SG4 gives baddeleyite-type NOTa (+1.6% biaxial strain in the (010) plane, other dimensions held) a direction-averaged optical dielectric constant of 8.802 and a mean long-wavelength refractive index of 2.967.
EV93 predicts that Br2Cs2FHRb2 [P2/m] has a direction-averaged optical dielectric constant of 2.466 and a mean long-wavelength refractive index of 1.570.
DFT (PBEsol) predicts that Ba2O2Sb2Te3 [C2/m] (remark: doubtful) has a direction-averaged optical dielectric constant of 14.70 and a mean long-wavelength refractive index of 3.835.
r²SCAN+D3(BJ)-ATM predicts that CdMg2S2Se2Zn [Amm2] has a direction-averaged optical dielectric constant of 4.884 and a mean long-wavelength refractive index of 2.210.
DFT (r2SCAN) predicts that LuNbO4 [C2/m] has a direction-averaged optical dielectric constant of 4.055 and a mean long-wavelength refractive index of 2.014.
DFT (LDA) gives Rb2NaAsF6 [Fm-3m] a direction-averaged optical dielectric constant of 2.442, a mean long-wavelength refractive index of 1.563 and a linear birefringence (e-ray index minus o-ray index) of 0.000.
PBEsol+D3(BJ) gives BSiPN4 [R3] (+4.5% biaxial strain in the (10-10) plane) a direction-averaged optical dielectric constant of 3.897 and a mean long-wavelength refractive index of 1.974.
r²SCAN+D3(BJ) predicts that GaInN4ScY [Pm] has a direction-averaged optical dielectric constant of 6.409 and a mean long-wavelength refractive index of 2.532.
GAM gives PbS4Sr3 [Pmmm] a direction-averaged optical dielectric constant of 5.537 and a mean long-wavelength refractive index of 2.353.
r²SCAN+D3(BJ) gives In2Mg2O5 [R3m] (-1.5% uniaxial strain along [0001]) a direction-averaged optical dielectric constant of 3.667, a mean long-wavelength refractive index of 1.915 and a linear birefringence (e-ray index minus o-ray index) of -0.064.
DFT (LDA) gives BaSrPF [P4/nmm] a direction-averaged optical dielectric constant of 6.328 and a mean long-wavelength refractive index of 2.516.
DFT (PBEsol) predicts that AsCdK4P [R3m] (remark: doubtful) has a direction-averaged optical dielectric constant of 5.191 and a mean long-wavelength refractive index of 2.278.
DFT (PBEsol) predicts that PtSeSr2 [R-3m] (remark: doubtful) has a direction-averaged optical dielectric constant of 8.512, an average κ_L at 300 K of 2.624 W m-1 K-1, a lattice contribution to the thermal conductivity normal to the c axis at 300 K of 2.562 W m-1 K-1, a κ_ph ∥ c at 300 K of 2.749 W m-1 K-1, a Tr(κ_L)/3 at 300 K with zero isotopic mass variance of 2.641 W m-1 K-1 and a mean long-wavelength refractive index of 2.918.
DFT (r2SCAN) predicts that AgAu3Cs6I2 [I4mm] has a direction-averaged optical dielectric constant of 4.477 and a mean long-wavelength refractive index of 2.116.
DFT (PBEsol) gives InO3Sb [Pna21] a direction-averaged optical dielectric constant of 5.938 and a mean long-wavelength refractive index of 2.437.
SOGGA predicts that Ba2Ca2O2SeTe [P3m1] has a direction-averaged optical dielectric constant of 4.524, a mean long-wavelength refractive index of 2.127 and a linear birefringence (e-ray index minus o-ray index) of -0.030.